AlB6As7 (R3)
functional: TASK
calculated minimum direct band gap: 2.997 eV

Cd2MgSe2Te (P3m1)
functional: r²SCAN
average electron effective mass: 0.13 m_0

BaSrScSbO6 (R3)
functional: MACE-MPA-0 (machine-learned potential)
atomic volume: 13.9 Å^3/atom

CrNb3C2N2 (P3m1)
functional: GAM
DOS within ~0.2 eV of EF: 0.345 states/eV per atom

Nb3MoAl2B2 (P3m1)
functional: PET-OMat-S (machine-learned potential)
B0: 156 GPa

Au3AsS4 (Pmn21)
functional: TASK
hole conductivity effective mass (directional harmonic mean): 0.495 m_0

Co3CuAl3 (R3m), -1.5% uniaxial strain along [0001]
functional: GAM
calculated bandgap energy: 0.00 eV

Rh2NiAg3 (C2/m)
functional: r²SCAN+rVV10
atomic volume: 14.8 Å^3/atom